crystal, space group, case, method, remark, result, experiment
intermetallic Cr₃Rh₇, C2/m, -, GGA-PBEsol, not the ground state, shortest distance between two atoms 2.574 Å, -
Cd2Hg4Se3S3, P1, -, Stillinger-Weber (force field), -, bulk modulus 59 GPa, -
potassium manganese fluoride (KMnF₃), -, "(100) surface slab, about 9 Å thick, with H for the outermost F", GGA-PBEsol, -, height between the outermost atoms 7.982 Å; distance from a replaced site to the nearest atom of the rest of the film 1.719 Å, -
tungsten niobium chromium carbide (WNbCr₂C₃), Cm, -, HSEsol, -, density of states within about 0.4 eV of the Fermi level 0.312 states/eV per atom; spin polarisation near the Fermi level -9.74 %; largest spin moment on one atom 2.317 μB, -
iron germanide (Fe₁₃Ge₃), Pm3̄m, "Ge-site As, 1 in 6", PET-OMat-S (machine-learned potential), -, substitution energy 0.16 eV, -
Sc2TaCo3, P4/mmm, -, HSE, doubtful: the cell isn't fully relaxed, net magnetic moment 0.35 μB per atom, -
Ta₂WCN₂, P3m1, "neutral N monovacancy (next to 3 Ta and 3 W), 24-atom cell", HISS, -, density of states within about 0.4 eV of the Fermi level 0.195 states/eV per atom, -
MgIrO4, P21/c, "(001) surface, 10.0 Å film", SG4, doubtful: it includes the strain energy of another functional's geometry, surface energy 1.32 J/m², -
BaCaCdPAs(100), Cmc2₁, 4.4 Å film, r²SCAN, -, surface energy 0.79 J/m², -
ordered CaNi₂Al₁.₅Ga₀.₅, C222, -, HSE, -, density of states within about 0.4 eV of the Fermi level 0.383 states/eV per atom, -
strontium copper oxide (Sr₂CuO₃), Immm, "Sr-site Bi, 1 in 10", PET-OMat-S (machine-learned potential), -, substitution energy 3.83 eV, -
Hf3InN, Cmcm, "Pb substituting for In, 1 in 6", GGA-PBEsol, -, substitution energy 0.38 eV, -
Zr4InN, P2/m, "neutral Zr interstitial, 24-atom cell, from the pure elements", r²SCAN, -, formation energy 4.97 eV, -
CeCu2In, Fm-3m, -, HSE, -, density of states within about 0.4 eV of the Fermi level 0.299 states/eV per atom; spin polarisation near the Fermi level -3.36 %; largest spin moment on one atom 0.961 μB, ordered moment 0.1 μB (for Ce)
La4Zn4Si3Ge, C2, -, MACE-MPA-0 (machine-learned potential), -, shear modulus (Hill average) 49.55 GPa; Young's modulus (Hill average) 120.0 GPa; highest zone-centre vibration of the computed cell 388.1 cm⁻¹; energy of mixing from LaZnSi and LaZnGe in the I-4m2 structure 1.369 meV/atom; Poisson's ratio (Hill average) 0.211; longitudinal speed of sound in a polycrystal 4.769 km/s, -
ordered Mg₁.₅Zn₀.₅ScAu, P4̄m2, "neutral antisite Zn on the Au sublattice (14-fold site), 32-atom cell", r²SCAN, -, mean outward shift of the defect site's first shell of neighbours 0.005 Å; largest shift of a host atom 0.043 Å, -
α-MoB₂, -, "B-site N, 6.25% N", GGA-PBEsol, -, density of states within about 0.4 eV of the Fermi level 0.419 states/eV per atom, -
Nb5Te4, I4/m, "P substituting for Te, 1 in 12", rev-vdW-DF2, -, density of states within about 0.4 eV of the Fermi level 0.619 states/eV per atom, -
intermetallic Ta₆Cr₅Mn(001), Immm, 6.5 Å film, HISS, -, density of states within about 0.2 eV of the Fermi level 0.587 states/eV per atom; largest spin moment on one atom 3.358 μB, -
WMoSn, I4/mmm, -, SevenNet-l3i5 (machine-learned potential), -, volume 19.2 Å³ per atom, -
HgZnSeTe, P3m1, "(11-20) surface, 8.6 Å film", r²SCAN, -, ionization potential 5.53 eV, -
zirconium tantalum silicide (ZrTaSi), I4/mmm, "(001) facet, 14.6 Å film", r²SCAN+SOC, -, surface energy 1.85 J/m², -
zirconium selenide (ZrSe₂), P6₃mc, -, HSE06+D3, -, computed band gap 1.12 eV, ZrSe2 (P-3m1): band gap 1.2 eV
Sn2OF5, C2/m, "P substituting for O, 1 in 4", r²SCAN, -, net spin moment of the cell 1 μB; largest spin moment on one atom 0.550 μB, -
intermetallic MgIn₂Ga₉, P4/mmm, "In-site Ge, 1 in 8", r²SCAN, doubtful: it relaxed to a cell whose proportions differ from the given one's by over 8%, density of states within about 0.4 eV of the Fermi level 0.384 states/eV per atom, -
MnAgIn₂Se₂S₂, Fmm2, -, GGA-PBEsol, -, density 5.061 g/cm³; mean distance to the nearest neighbour 2.445 Å; lattice constant a 8.298 Å; lattice constant b 8.544 Å; lattice constant c 11.38 Å; mean distance from Se to its 4 nearest neighbours 2.599 Å, -
calcium platinum bismuth oxide (Ca₄PtBiO), I4mm, "O-site S, 1 in 5", r²SCAN+D3(BJ), -, density of states within about 0.4 eV of the Fermi level 0.310 states/eV per atom, -
ordered Cs₀.₅K₀.₅MgSb₀.₂₅As₀.₇₅, I4mm, -, GGA-PBEsol, -, formation energy -0.64 eV per atom, -
Ba₂SiO₄, P2₁/m, "Si-site B, 1 in 8", DD-r²SCANH, doubtful, computed widest gap near the Fermi level 4.126 eV, -
intermetallic VAgAl₂, P4/mmm, "neutral antisite Ag on the vanadium sublattice, 32-atom cell", OFR2, -, density of states within about 0.4 eV of the Fermi level 0.430 states/eV per atom, -
intermetallic YAu₃Ga₂, C2/m, -, GGA-PBEsol, -, volume 18.4 Å³ per atom, -
cesium ytterbium chloride (Cs₂YbCl₄), I4/mmm, "(100) facet, 5.3 Å film", HSE, doubtful, computed band gap 2.80 eV, -